Calculated properties

Q: What does PET-OMat-S (machine-learned potential) give for Ti3Te2Se in R32 (on the lattice of Zr3Te2Se)?
A: The incompressibility is 45 GPa.

Task: estimate the DFT (LDA) result for chalcopyrite CuGaTe2 (uniaxial strain ∥ [100]: -1.5%).
Answer: conduction-band effective mass 0.04 m₀

Task: estimate the DFT (LDA) result for Ru5Au in P4/mmm, no. 123 (at the lattice parameters of Pt5Au).
Answer: DOS within ~0.2 eV of EF 1.204 states/eV per atom

Q: What does DFT (r2SCAN) give for Ta3Nb3W4Mo4 in Amm2, no. 38 (Amm2 configuration, 33% heteroatomic pairs)?
A: The DOS within ~0.4 eV of EF is 0.610 states/eV per atom and the E − E(Cmmm ordering) is -2.696 meV per atom.

Task: estimate the DFT-PBEsol result for LaAuGa6 in P4/mmm, no. 123 (ε_biax = +3% in the (001) plane).
Answer: V/N 20.2 Å³/atom

Task: estimate the BEEF-vdW result for Cu2MnSbS4 in Fmm2 (spins parallel).
Answer: DOS within ~0.4 eV of EF 0.365 states/eV per atom, spin polarization ratio near the Fermi energy 51.76 % and largest on-site spin moment 3.968 μB

Q: What does DFT (LDA) give for anti-NiAs-type RhB?
A: The DOS within ~0.2 eV of EF is 0.131 states/eV per atom.

Task: estimate the DFT-PBEsol result for Ba2Li2STeF2 in P4mm, no. 99.
Answer: V/N 21.7 Å³/atom

Q: What does MS-PBEl give for TiNb5NiPt in Pmm2, no. 25?
A: The DOS within ~0.2 eV of EF is 0.782 states/eV per atom.

Task: estimate the r²SCAN+D3(BJ)-ATM result for C10H10Br4N2Zn in P2_1/c, no. 14 (at the lattice parameters of C10H10Cl4N2Zn).
Answer: conduction-band effective mass 3.48 m₀

Task: estimate the hybrid DFT (HSE06) result for Al5Ga2P6As in R3m, no. 160 (at a pressure of 4 GPa).
Answer: theoretical smallest valence-to-conduction band gap at the same k-point 2.949 eV

Task: estimate the DFT (r2SCAN) result for Mg2LaTaO6 in R-3, no. 148 (uniaxial strain ∥ [11-20]: +2%).
Answer: V/N 13.0 Å³/atom